First-principles data

r2SCAN+rVV10 run on KSc₂O₂N (P3̄m1) finished: formation energy = -2.81 eV per atom
GGA-PBEsol run on La₃Ru₂Zn₂P (I4/mmm) finished: formation energy = -0.47 eV per atom
r²SCAN run on Ca₂Co₁₇ (R3̄m) finished: formation energy = 0.04 eV per atom
r²SCAN run on SrZnSbF (P4/nmm) finished: formation energy = -1.98 eV per atom
r²SCAN run on Ti3Sn7O20 (Cmmm) finished: formation energy = -2.28 eV per atom
r²SCAN run on TbMoSi (P4/nmm) finished: formation energy = -0.57 eV per atom
r²SCAN run on Nd₈TaO₄(AsO₄)₇ (P1) finished: formation energy = -2.66 eV per atom
HSE run on AlTaN₂ (P6₃/mmc) finished: formation energy = -1.31 eV per atom